crystal, system, theory, remark, result
S diffusion along the coincidence interface of Cu(111) with Al-terminated wurtzite AlN(0001), "near-coincidence 13:9 cell, rotated through 13.9°, AlN layer under -2.2% and -2.2% in-plane strain", DFT-PBEsol, the same calculation in r2SCAN missed its lab check; an idealized interface, solute segregation energy from the preferred site in bulk copper (negative for binding) -1.11 eV
Mg-doped Σ3 (111)[1-10] coherent twin grain boundary of fcc Cu, areal solute density 1.51 atoms/nm², RPBE, the same calculation in r2SCAN missed its lab check; the solute's site lies off the boundary plane, "E_seg at the most stable site (reference: most stable site in bulk Cu, negative = bound) 0.00 eV"